Ru(0001), with a full layer of H in fcc hollows versus amorphous SiO2 with 4.1 OH per nm², initial uptake of (cyclopentadienyl)tris(dimethylamido)hafnium with no inhibitor, under 10 Pa of precursor by transition-state theory on optB88-vdW//r2SCAN+rVV10 (no better than guessing on published processes) (remark: r2SCAN+rVV10 missed its lab check on sticking probabilities; first steps on ideal surfaces, not a film's selectivity; one patch of a glass that a learned potential made; the slab has a lower form; this approach missed its lab check on selectivity; uptake on H-covered Ru is rough) -> log10 of the uptake rate on H-covered Ru over that on SiO2 (150 °C) -8.1, log10 of the uptake rate on H-covered Ru over that on SiO2 (250 °C) -7.7, log10 of the uptake rate on H-covered Ru over that on SiO2 (350 °C) -7.3